Computed values

Compound, Space group, Case, Theory, Remark, Result
LaPtAlO6, P312, -, WC, doubtful: it includes the strain energy of another functional's geometry, ΔHf -1.97 eV/atom
rhenium(VI) fluoride, R-3, -, r2SCAN+D3(BJ), -, average volume per atom 13.8 Å^3/atom
NbRu2In, Fm-3m, -, PET-OMat-S (machine-learned potential), -, ΔHf -0.23 eV/atom
Tl2Bi2Se5, P-3m1, -, PET-OMat-S (machine-learned potential), doubtful: it includes the strain energy of another functional's geometry, ΔHf -0.30 eV/atom
Ba2CuInO3S, P4/nmm, +4.5% shear strain between [110] and [001], DFT (r2SCAN), -, strong-absorption onset (α = 10 μm⁻¹) 2.931 eV; reflectance at 589 nm 17.54 %; index of refraction at 589 nm 2.430; 589 nm extinction coefficient 0.149; index of refraction at 193 nm 2.560; 193 nm extinction coefficient 1.032
HfZrFe4, P-3m1, -, optB88-vdW, doubtful: it includes the strain energy of another functional's geometry, ΔHf -0.30 eV/atom
Hf2Ni3Cu3, R32, -, hybrid DFT (HSE06), doubtful: it includes the strain energy of another functional's geometry, ΔHf -0.32 eV/atom
CaInAsSe, R3m, -, LAK, doubtful: it includes the strain energy of another functional's geometry, ΔHf -1.10 eV/atom
NbRhCoCu, F-43m, -, DFT (r2SCAN), -, electronic DOS in a window of about ±0.2 eV centered on the Fermi energy 0.305 states/eV per atom; Fermi-surface average of vF 3.916 10⁵ m/s; shear modulus (VRH average) 48.92 GPa; polycrystalline Young's modulus (Hill) 137.1 GPa; stiffness matrix element C11 245.3 GPa; stiffness matrix element C12 222.4 GPa
RuCo6Ag3, P3m1, +2.4% axial strain in the [1-100] direction, hybrid DFT (HSE06), -, electronic DOS in a window of about ±0.2 eV centered on the Fermi energy 0.328 states/eV per atom; spin polarization near the Fermi level -27.50 %; largest local spin magnetic moment μ_spin 2.371 Bohr magnetons
SrSnN2O8, C2/m, -, vdW-DF, doubtful, orientationally averaged effective hole mass (harmonic average) 2.193 m_0
CaB2Se4, I4/m, at the lattice parameters of CaB2S4, DFT (PBEsol), -, orientationally averaged effective hole mass (harmonic average) 0.574 m_0
SrRu2Se6, P-31m, -, AM05, -, theoretical Eg 0.00 eV
ordered ZrI2Br0.5Cl0.5, Pm, -, MS0, -, theoretical Eg 0.36 eV
hexagonal trilithium antimonide, -, -, DFT (PBEsol), -, static relative permittivity 12.3
Ir3RuO8, Immm, +3% axial strain in the [100] direction, DFT (r2SCAN), -, maximum first-shell Ru–neighbour separation r_max 2.010 Å; average transverse strain -0.924 %